DFT results

Crystal & Case & Method & Remark & Result \\
\hline
short-circuited VN(111)/Hf$_{0.5}$Zr$_{0.5}$O$_{2}$(001)/VN(111) capacitor with a polar Pca2_1 film and N-terminated electrodes & 8 cation planes thick, ordered alloy, rock-salt VN strained to fit the film, abrupt single-domain model, polarization counted from cubic fluorite, at the interface that the polarization points away from & r2SCAN+rVV10 & not checked against measurements; an electrode reconstructed & density of atomic contacts across the interface between film-side Zr and electrode-side V 5.0 per nm²; shortest contact distance between film Zr and electrode V atoms 2.93 Å; mean interfacial bond length between film Zr and electrode V 3.47 Å; density of atomic contacts across the interface between film-side Hf and electrode-side V 3.8 per nm²; shortest contact distance between film Hf and electrode V atoms 3.51 Å; mean interfacial bond length between film Hf and electrode V 3.65 Å \\
shorted ferroelectric capacitor of (001)-oriented ZrO$_{2}$ (space group Pca2_1) with VO$_{2}$-terminated SrVO$_{3}$(001) electrodes & 8 cation planes thick, cubic perovskite SrVO3 strained to fit the film, abrupt single-domain model, polarization counted from cubic fluorite, at the interface that the polarization points away from & r2SCAN+rVV10 & not checked against measurements; the electrode is strained by up to 6.3%; an electrode reconstructed & density of atomic contacts across the interface between film-side Zr and electrode-side V 30.0 per nm²; shortest contact distance between film Zr and electrode V atoms 3.17 Å; mean interfacial bond length between film Zr and electrode V 3.38 Å \\